{"formula": "hydroxylated α-quartz SiO2(0001) surface with a geminal silanol density of 9.7 OH/nm²", "case": "etch step (*O)2Si(OH)2 + HF(g) → (*O)SiF(OH)2 + *OH (HF breaking the Si-O back bond, with a neighbouring group of the surface as the proton's relay), simulation cell with a 1.44 nm² cross-section parallel to the surface", "xc": "rev-vdW-DF2//r²SCAN+rVV10", "remark": "not checked against measurements", "adsorption energy before reaction (negative if bound) [eV]": -0.55, "energy of the product relative to the separated reactants [eV]": 0.59, "reaction energy relative to the separated reactants, at the most favorable site found [eV]": -0.15}
{"formula": "CHNC adsorbed on Co(0001)", "xc": "rev-vdW-DF2", "shortest C–Co bond length between adsorbate and surface [Å]": 1.85, "shortest N–Co bond length between adsorbate and surface [Å]": 2.10, "maximum C–N bond distance in the adsorbate [Å]": 1.39, "length of the C–H bond in the adsorbed state [Å]": 1.11}
{"formula": "MgO (halite structure)", "case": "I4/mmm phase, (001) film, biaxial strain of -2%", "xc": "DFT (LDA)", "remark": "not checked against measurements", "strain energy with respect to the stress-free structure [meV per formula unit]": 18.2, "mean biaxial stress (negative if compressive) [GPa]": -8.5}
{"formula": "Langmuir–Hinshelwood step AlH3Cl* + MoO2Cl* → MoHO2Cl* + AlH2Cl* on Mo(110)", "xc": "harmonic transition-state theory on r²SCAN+rVV10//rev-vdW-DF2", "remark": "the same calculation in rev-vdW-DF2 missed its lab check on barriers; a bond is so stretched that an adsorbate may be little more than its pieces; the barrier may be far too high, as the path may not begin at the reactant's lowest pose; the path may not begin at the reactant's pose; only an estimate, as no saddle converged", "log₁₀(k_1/s⁻¹), forward step, per site with θ = 1 for each adsorbed reactant, T = 200 °C": 0.1, "log₁₀(k_1/s⁻¹), forward step, per site with θ = 1 for each adsorbed reactant, T = 300 °C": 2.3, "log₁₀(k_1/s⁻¹), forward step, per site with θ = 1 for each adsorbed reactant, T = 400 °C": 3.8}
{"formula": "a-HfO2 slab with 6.7 surface OH per nm²", "case": "reaction Hf(MeCp)2Me2 → Hf(MeCp)2Me* + Me* (Hf(MeCp)2Me2 = dimethylbis(methylcyclopentadienyl)hafnium), cell footprint 1.19 nm²", "xc": "optB88-vdW//r²SCAN+rVV10", "remark": "r2SCAN+rVV10 missed its lab check on barriers; a lower path may exist; one patch of a glass that a learned potential made; other bonds change too", "transition-state energy referenced to the reactants at infinite separation [eV]": 0.04}
{"formula": "monoclinic InGaZnO4", "sg": "P2/m", "case": "complex formed by the indium vacancy and a tin-on-indium substitution, Ga and Zn ordered in rows, charge -1, spin 1/2, on the In site with 6 O at a mean 2.19 Å and the In site with 6 O at a mean 2.19 Å, about C1 symmetry, nucleus: In with 6 O at 2.09 to 2.27 Å, 2.23 Å from the atom with the most spin", "xc": "hybrid DFT (HSE06)", "NQCC of ¹¹⁵In [MHz]": 158, "η_Q": 0.58, "site spin magnetisation (Voronoi-cell integration) [electrons]": -0.005, "s-orbital spin population in the atom's PAW sphere [electrons]": -0.003, "N_p↑ − N_p↓ in the atom's PAW sphere [electrons]": -0.005}
{"formula": "the reaction Al(C2H5)* + H* → Al* + C2H6* on Al/Ni-terminated NiAl(110)", "xc": "r²SCAN+rVV10//rev-vdW-DF2", "remark": "this method puts whole depositions too far uphill", "reaction energy E_rxn, non-interacting separate adsorbates [eV]": 0.88}
{"formula": "β-Si3N4", "sg": "P6_3/m", "case": "complex formed by the nitrogen vacancy and a silicon-on-nitrogen antisite defect, charge -3, spin 1/2, on the N site with 3 Si at a mean 1.74 Å and the N site with 3 Si at a mean 1.74 Å, about C1 symmetry, nucleus: Si with 3 Si at 2.18 to 2.20 Å, part of the defect, 3.39 Å from the atom with the most spin", "xc": "DD-PBE0 on HSE06 geometries", "site spin magnetisation (Voronoi-cell integration) [electrons]": 0.042}
{"formula": "a-In-Zn-O (cation ratio In:Zn = 1:3)", "case": "Zn atom (bonded to 4 O; 2.62 Å from the defect) at interstitial H (charge -1; as H on metal; nearest metals In at 2.0 Å, In at 2.1 Å, Zn at 2.4 Å, Zn at 2.6 Å and Zn at 2.7 Å)", "xc": "DFT (r2SCAN)", "remark": "not checked against measurements; a learned potential made the glass; usually not the lowest form at this charge; without the cell's charged background, about 0.2 eV higher per unit of positive charge; with the core hole its sign may differ", "initial-state Zn 1s binding energy relative to the average for zinc in the defect-free film [eV]": 0.01, "initial-state Zn 1s core-level shift (CLS) from the same atom's binding energy in the pristine structure [eV]": -0.08}
{"formula": "process GaBr2I(g) + e⁻ → GaBrI(g) + Br⁺(g) + 2e⁻", "xc": "B2GP-PLYP-D3(BJ)//ωB97X-D3(BJ)", "remark": "not checked against measurements", "0 K thermochemical threshold energy [eV]": 15.12}
{"formula": "polar orthorhombic (Pca21) Hf0.5Zr0.5O2 with Si on 3.12% of the cation sites and uncompensated vacancies on 1.56% of the O sites", "case": "stress-free, one quasi-random Zr16Hf15SiO63 cell, single domain, axis 1 the long one and 3 along the polarization as counted from fluorite", "xc": "DFT (LDA)", "remark": "not checked against measurements", "d33 piezoelectric coefficient [pm/V]": -2.4, "d31 piezoelectric coefficient [pm/V]": -1.2, "d32 piezoelectric coefficient [pm/V]": -2.7, "d15 piezoelectric coefficient [pm/V]": -1.2, "d24 piezoelectric coefficient [pm/V]": 9.0, "film piezoelectric modulus d33,f under substrate clamping, along c [pm/V]": -3.65}
{"formula": "wurtzite-structure Al0.75Sc0.25N containing 2.08 at.% calcium and 2.08 at.% hafnium relative to total cations", "case": "zero stress, single Al34Sc12HfCaN48 SQS, lowest-energy unconstrained switching path found, 48 f.u. reversed", "xc": "HSE06 on r²SCAN+rVV10 geometries", "remark": "not checked against measurements", "transition-state energy for polarization switching, relative to the initial polar state [meV per formula unit]": 70.7}